formula; system; method; remark; forward barrier E_a,fwd, referenced to the adsorbed reactant [eV]; transition-state energy referenced to the vapor-phase reactant [eV]
reaction Rh(acac)(cod)* → Rh(cod)* + acac* on Rh(111) precovered with 5.1 H per nm²; 1.57 nm² cell, acac: acetylacetonate, cod: 1,5-cyclooctadiene; r2SCAN+rVV10//rev-vdW-DF2; "the same calculation in rev-vdW-DF2 missed its lab check on clean surfaces' barriers; DFT didn't follow the whole path; an earlier saddle may be higher; the slab's lower magnetic state isn't used"; 0.43; -2.87